| Formula | System | Functional | Remark | Size of the quadrupole coupling C_Q of ¹¹⁵In (mean over 67 sites where that is In) [MHz] | Size of the quadrupole coupling C_Q of ¹¹⁵In (lowest of 67 sites where that is In) [MHz] | Size of the quadrupole coupling C_Q of ¹¹⁵In (highest of 67 sites where that is In) [MHz] | Scatter (1σ) of the size of the quadrupole coupling C_Q of ¹¹⁵In (over 67 sites where that is In) [MHz] | Size of the quadrupole coupling C_Q of ¹¹⁵In (mean over the 3 sites where it's bonded to 2 O) [MHz] | Size of the quadrupole coupling C_Q of ¹¹⁵In (mean over the 18 sites where it's bonded to 3 O) [MHz] |
|---|---|---|---|---|---|---|---|---|---|
| InGaZnO4 with an amorphous structure | metal with a share of the trapped electrons at interstitial H (charge -1; with two electrons trapped on metals) | r2SCAN | such values missed their lab check, which had only other elements; a learned potential made the glass; some sites may ionize in a larger cell; some sites aren't minima in HSE06; most sites include a lasting rearrangement of the glass; most sites are probably less stable than at charge +1 | 267 | 126 | 476 | 83 | 327 | 303 |